Calculated properties

HSE06 hybrid DFT gives Ag3Cl2At in Imm2 a mean electron effective mass of 0.24 m_e. r2SCAN meta-GGA predicts that CdZn₂BeTe₄ in P4̄2m has a mean electron effective mass of 0.16 m_e. r²SCAN+D3(BJ)-ATM gives TiRbFrCl₆ in F4̄3m (remark: doubtful) a mean electron effective mass of 2.80 m_e. DFT (PBEsol) gives AlCs₂H₅ in P4/mmm a mean electron effective mass of 0.51 m_e. TASK gives TaK₂SBr₅ in I4mm (remark: doubtful) a mean electron effective mass of 1.45 m_e. DFT (PBEsol) predicts that PbAg₂GeCl₆ in R3 has a mean electron effective mass of 0.88 m_e. DFT (PBEsol) gives GaPtHfLi in F4̄3m (remark: doubtful: two programs disagree under PBEsol) a mean electron effective mass of 1.73 m_e. DFT-LDA gives Be₂ZnMgSe₄ in I4̄ a mean electron effective mass of 0.37 m_e. DFT-LDA predicts that AlGaPSb in Pmc2₁ (remark: doubtful: the gap is so narrow that the bands may be inverted) has a mean electron effective mass of 0.13 m_e. mBJ predicts that Zn₃Ca₂O₅ in R3m has a mean electron effective mass of 0.46 m_e. rev-vdW-DF2 predicts that Zn₂BaCs₂Se₃S in Cm has a mean electron effective mass of 0.25 m_e. DFT (PBEsol) gives PbGeSi₂O₈ in Immm a mean electron effective mass of 0.24 m_e. DFT (PBEsol) predicts that Cr₃Rb₃Te₅S in Cm (remark: doubtful) has a mean electron effective mass of 0.34 m_e. r2SCAN meta-GGA gives Pt₃Rb₂Se₄ in Fmmm a mean electron effective mass of 0.68 m_e. rVV10 predicts that Hg2At3Br in Cm has a mean electron effective mass of 0.22 m_e. r²SCAN+D3(BJ) gives Cs2Ag2SiC3 in Pmm2 a mean electron effective mass of 0.58 m_e. r2SCAN meta-GGA gives Al₅Sb₃Te₃ in Pmm2 a mean electron effective mass of 0.21 m_e. r2SCAN meta-GGA predicts that Al₆ZnSiN₈ in P4̄2m has a mean electron effective mass of 0.47 m_e. r2SCAN meta-GGA predicts that CuAgBa₂Te₂F₂ in P4̄m2 has a mean electron effective mass of 0.34 m_e. AM05 predicts that Al2WO6 in P-31m has a mean electron effective mass of 1.54 m_e. r2SCAN meta-GGA predicts that Li3InAg2At6 in P31m (remark: doubtful) has a mean electron effective mass of 0.66 m_e. r2SCAN meta-GGA predicts that RbSnSb in R3m has a mean electron effective mass of 0.09 m_e. TPSS gives Mg₂NaRbSb₂ in P4mm a mean electron effective mass of 0.16 m_e. DFT (PBEsol) gives AlAgSeTe in Cc a mean electron effective mass of 0.11 m_e. LDA+SOC gives Sr₄SeS₃ in Cmmm (remark: doubtful) a mean electron effective mass of 0.38 m_e. r²SCAN+D3(BJ)-ATM gives Sn₂Mg₃Se₅ in R3̄m a mean electron effective mass of 0.26 m_e. HSE06+D3(BJ) predicts that GaAlS₂ in Cm has a mean electron effective mass of 0.74 m_e. rVV10 gives TaSe₂H in R3m a mean electron effective mass of 0.59 m_e. MS0 gives AgHBrI in Pm (remark: doubtful: the gap is so narrow that the bands may be inverted) a mean electron effective mass of 0.42 m_e. DFT (PBEsol) gives ZnPb₃STe₃ in Amm2 a mean electron effective mass of 0.18 m_e. DFT (PBEsol) gives La₄S₂TeSeH₄ in C2/m a mean electron effective mass of 0.36 m_e. HSE06 hybrid DFT gives Al₂GeTe in I4̄2d (remark: doubtful) a mean electron effective mass of 0.33 m_e.